{"formula": "post-reaction complex for the gas-phase silyl transfer Hf(CH3O)4 + SiH4 → Hf(CH3O)3(SiH3) + CH3OH", "case": "singlet", "xc": "ωB97X-D3(BJ)", "ΔS(298 K, 1 bar) relative to separated reactants [J/(mol K)]": -126.9, "Hirshfeld charge of the first reactant fragment [e]": 0.07}
{"formula": "gas-phase adduct of WOCl4 with CH3OH preceding protonolysis to WO(CH3O)Cl3 and HCl", "case": "singlet", "xc": "ωB97X-D3(BJ)", "ΔS(298 K, 1 bar) relative to separated reactants [J/(mol K)]": -144.4, "Hirshfeld charge of the first reactant fragment [e]": -0.17}